DFT results

| Formula | Space group | System | Method | Remark | Result |
|---|---|---|---|---|---|
| amorphous In-Zn oxide (In:Zn = 5:1) | - | O atom (bonded to 3 In; 3.69 Å from the defect) at an O vacancy holding one H (charge -1; as H on metal; the missing O was bonded to 4 In; nearest metals In at 1.9 Å, In at 2.0 Å, In at 2.3 Å, In at 2.9 Å and Zn at 3.7 Å) | HSE06 on r2SCAN geometries | such values missed their lab check; a learned potential made the glass; it may ionize in a larger cell; metals trap two of the electrons, and in HSE06 such forms are almost never as stable as charge +1 | ¹⁷O quadrupole coupling C_Q (eQV_zz/h) 4.77 MHz |
| the gas-phase dissociative electron attachment e⁻ + GaCp3 → GaCp2 + Cp⁻ | - | - | ωB97M-V//ωB97X-D3(BJ) | not checked against measurements | thermochemical reaction threshold ΔE(0 K) 0.74 eV |
| the reaction H2* → 2 H* on Ru(0001) precovered with 3.9 C2H5 per nm² | - | 1.02 nm² cell | harmonic transition-state theory on r2SCAN+rVV10//rev-vdW-DF2 | the same calculation in rev-vdW-DF2 missed its lab check on clean surfaces' barriers; any barrier to entering the layer is left out | log10 of the unblocked reaction probability per gas-surface encounter at 300 °C (no blocking by the layer) 0.0 |
| bare Ge(100), with buckled dimers (p(2×2)) | - | surface Ge atom (bonded to 3 Ge, and to C of the adsorbate; 0.4 Å below the adsorbate-free surface's top heavy atom) beside the adsorbed product of the step InMe3 → InMe2* + Me*, coverage 0.78 per nm² | r2SCAN ΔSCF on r2SCAN+rVV10 geometries | its lab check passed, but had no case like this; a 3p hole stands in for the 3d one; the product may have lower forms | Ge 3d5/2 BE (vs. E_vac of the adsorbate-free surface, one-point calibration to experiment) 33.86 eV; ΔBE(Ge 3d5/2) vs. the substrate peak 0.06 eV; initial-state part of BE(Ge 3d5/2) − BE(substrate Ge 3d5/2) -0.09 eV; Ge 3d5/2 core-level shift from the substrate line (final-state part only) 0.15 eV |
| beta-silicon nitride | P6_3/m | C substituting for Si, total magnetic moment 1 μB for q = -1 and 0 μB for q = -2 | HSE06 | one charge is never the lowest (negative U); such values missed their lab check | lattice relaxation energy in charge state -1, starting from the relaxed structure of charge state -2 1.96 eV; Huang–Rhys factor in charge state -1, starting from the geometry of charge state -2 35; effective vibrational energy ħΩ of the charge -1 state along the -1/-2 configuration coordinate 52 meV; lattice relaxation energy in charge state -2, starting from the relaxed structure of charge state -1 1.60 eV; Huang–Rhys factor in charge state -2, starting from the geometry of charge state -1 20; effective vibrational energy ħΩ of the charge -2 state along the -1/-2 configuration coordinate 77 meV |
| Ag diffusion along the coincidence interface of Cu(111) with Ti(0001) | - | 4:3 surface cells in registry, relative rotation 30°, titanium strained by -0.6% and -0.6% | r2SCAN | this method missed its lab check; an idealized interface | relative stability of substitutional Ag (energy above the lowest-energy Ag state there) 0.00 eV; energy of the Ag–vacancy complex on Cu sites above the most stable Ag configuration there 0.56 eV |
| gaseous Fe(C9H11O)(C5H5) (C9H11O has SMILES CCCC([O-])=C1C=CC=C1) | - | from the solid, SG P212121, 4 formula units in the primitive cell | rev-vdW-DF2 | - | permanent electric dipole moment (μ) 3.34 D; lowest harmonic wavenumber 36 cm^-1; mean bond length ⟨d(Fe–C)⟩ 2.035 Å |
| amorphous In-Ga-Zn oxide (In:Ga:Zn = 2:3:1) | - | O atom (bonded to 1 In and 2 Ga; 3.34 Å from the defect) at interstitial H (charge -1; as a hydroxyl; nearest metals In at 2.3 Å, Ga at 2.5 Å, Ga at 2.6 Å, Ga at 2.7 Å and Zn at 3.0 Å) | r2SCAN | not checked against measurements; a learned potential made the glass; metals trap two of the electrons, and in HSE06 such forms are almost never as stable as charge +1; includes a lasting rearrangement of the glass; without the cell's charged background, about 0.2 eV higher per unit of positive charge; with the core hole its sign may differ | initial-state O 1s core-level binding energy shift relative to the O average in the defect-free film -0.13 eV; defect-induced initial-state shift in the O 1s binding energy of the same atom -0.39 eV |
| α-quartz silica | P3_221 | Zr–S defect pair (Zr_Si–S_O), global-minimum configuration found for each charge state | HSE06 | not checked against measurements | change in defect formation energy at -1.5% volumetric strain under hydrostatic deformation, charge state 0 136 meV; change in defect formation energy at +1.5% volumetric strain under hydrostatic deformation, charge state 0 -133 meV; change in defect formation energy at -2% biaxial strain in the (001) plane for charge state 0 348 meV; change in defect formation energy at +2% biaxial strain in the (001) plane for charge state 0 -333 meV; strain-induced shift in formation energy for the lowest-energy defect orientation, uniaxial stress along [100], -1% strain, q = 0 12 meV; strain-induced shift in formation energy for the lowest-energy defect orientation, uniaxial stress along [100], +1% strain, q = 0 -121 meV |
| short-circuited Mo(110)/Pca2_1-HfO2(001)/Mo(110) heterostructure | - | 8 cation planes thick, bcc Mo strained to fit the film, abrupt single-domain model, polarization counted from cubic fluorite, with 1/2 H added for each outermost cation at its top interface, polarized away from the top interface, at the interface that the polarization points toward | r2SCAN+rVV10 | not checked against measurements | distance between the film's outermost cation plane and the first electrode plane 2.57 Å; corrugation of the electrode plane nearest the film 0.38 Å; net Bader charge on the half of the electrode adjacent to the interface -0.29 e/nm²; mean Bader charge q_Bader of the film's outermost O -1.26 e; maximum height of the film's O atoms above its outermost cation plane 0.84 Å |
| TiAl | P4/mmm | interstitial Cl, most stable site, Cl next to 1 Al and 4 Ti, host Al displaced off the lattice sites, Cl taken from HCl with release of H2 | RPBE on rescaled r2SCAN geometries | not checked against measurements; run without spin, though r2SCAN would give the crystal moments | E_sol (no ZPE) 3.21 eV; zero-point-corrected dissolution energy (zero-point term from r²SCAN) 3.23 eV |
| TaN (tantalum nitride) | P-6m2 | Mn_i diffusion | r2SCAN | not checked against measurements | barrier to migration parallel to the (001) plane 3.64 eV; upper bound on the migration barrier for three-dimensional diffusion 3.69 eV; dissolution energy of Mn at the rate-limiting saddle point (reference: bulk manganese) 11.77 eV |